| crystal | symmetry | theory | result |
|---|---|---|---|
| MnPd3Cu2 | P-3m1 | DFT-r2SCAN | local magnetic moment on Mn 4.13 Bohr magnetons; local magnetic moment on Cu 0.03 Bohr magnetons |
| FeInUSe3 | No. 63 | r2SCAN+rVV10 | local magnetic moment on Fe 3.13 Bohr magnetons; local magnetic moment on U -2.18 Bohr magnetons |
| HfNi12Zn2Ga | No. 123 | DFT-r2SCAN | local magnetic moment on Hf -0.06 Bohr magnetons |
| Ra2MnNpO6 | No. 225 | r2SCAN+U | local magnetic moment on Mn 4.14 Bohr magnetons; local magnetic moment on Np 1.37 Bohr magnetons; local magnetic moment on O -0.05 Bohr magnetons |
| Li4RhSiO6 | C2 | DFT-r2SCAN | local magnetic moment on Rh 0.50 Bohr magnetons |
| MnNi15As4 | No. 123 | DFT-r2SCAN | local magnetic moment on Mn 3.62 Bohr magnetons |
| ZrMn2Pt9 | No. 123 | DFT-r2SCAN | local magnetic moment on Zr -0.03 Bohr magnetons; local magnetic moment on Mn 4.11 Bohr magnetons |
| Cu3Ni2RhO6 | No. 12 | r2SCAN+U | local magnetic moment on Ni 1.56 Bohr magnetons; local magnetic moment on Rh -0.42 Bohr magnetons |
| RhPd3Pt8 | No. 1 | DFT-r2SCAN | local magnetic moment on Rh 1.04 Bohr magnetons |
| CaRuIrGa2 | No. 129 | DFT-r2SCAN | local magnetic moment on Ru 1.03 Bohr magnetons |
| Ni2PdPt | No. 123 | DFT-r2SCAN | local magnetic moment on Ni 0.95 Bohr magnetons; local magnetic moment on Pd 0.37 Bohr magnetons; local magnetic moment on Pt 0.40 Bohr magnetons |
| FeGaGe | No. 70 | DFT-r2SCAN | local magnetic moment on Fe 2.09 Bohr magnetons; local magnetic moment on Ge -0.05 Bohr magnetons |
| CeCo9Si4 | I4/mcm | DFT-r2SCAN | local magnetic moment on Ce -0.27 Bohr magnetons; local magnetic moment on Si -0.04 Bohr magnetons |
| Hf3FeRu4 | P4/mmm | DFT-r2SCAN | local magnetic moment on Fe 3.47 Bohr magnetons |
| Rb2LiMnH6 | No. 164 | DFT-r2SCAN | local magnetic moment on Mn 1.58 Bohr magnetons |
| V4MoCr5 | No. 123 | DFT-r2SCAN | local magnetic moment on Mo -0.62 Bohr magnetons |
| NbMnPd2 | No. 123 | DFT-r2SCAN | local magnetic moment on Nb -1.09 Bohr magnetons; local magnetic moment on Mn 3.48 Bohr magnetons; local magnetic moment on Pd -0.06 Bohr magnetons |
| La6CoRh2 | P21/c | DFT-r2SCAN | local magnetic moment on Co 0.09 Bohr magnetons |
| Fe3PdN | No. 221 | DFT-r2SCAN | local magnetic moment on Fe 2.70 Bohr magnetons; local magnetic moment on Pd 0.37 Bohr magnetons; local magnetic moment on N 0.05 Bohr magnetons |
| EuNp(PO4)2 | No. 2 | DFT-r2SCAN | local magnetic moment on Eu 6.33 Bohr magnetons; local magnetic moment on Np 3.17 Bohr magnetons |
| Cs3CaV2O8 | No. 12 | DFT-r2SCAN | local magnetic moment on V -0.06 Bohr magnetons |
| CaYIrAg | No. 99 | DFT-r2SCAN | local magnetic moment on Ir 0.21 Bohr magnetons |
| CuPd2O5 | No. 15 | r2SCAN+U | local magnetic moment on Cu 0.62 Bohr magnetons |
| Y2MgCo9 | No. 160 | DFT-r2SCAN | local magnetic moment on Mg -0.10 Bohr magnetons |
| Ag3FeBr2F6 | No. 5 | r2SCAN+U | local magnetic moment on Fe 3.99 Bohr magnetons; local magnetic moment on Br -0.25 Bohr magnetons |
| Hf4Ni7Ge6 | No. 229 | DFT-r2SCAN | local magnetic moment on Hf 0.09 Bohr magnetons |
| Sr2AmVO6 | No. 225 | DFT-r2SCAN | local magnetic moment on Am 4.77 Bohr magnetons; local magnetic moment on V 0.55 Bohr magnetons; local magnetic moment on O -0.05 Bohr magnetons |
| Fr3CoCl5 | No. 140 | r2SCAN+U+rVV10 | local magnetic moment on Co 2.57 Bohr magnetons |
| ScTiSi | No. 189 | DFT-r2SCAN | local magnetic moment on Sc 0.19 Bohr magnetons; local magnetic moment on Ti 0.48 Bohr magnetons |
| NaPuGe2Br8 | No. 10 | r2SCAN+rVV10 | local magnetic moment on Pu 4.80 Bohr magnetons |
| Co4Ni3 | No. 176 | DFT-r2SCAN | local magnetic moment on Ni 0.80 Bohr magnetons |
| CsTl2PuBr6 | No. 14 | r2SCAN+U | local magnetic moment on Pu 4.81 Bohr magnetons |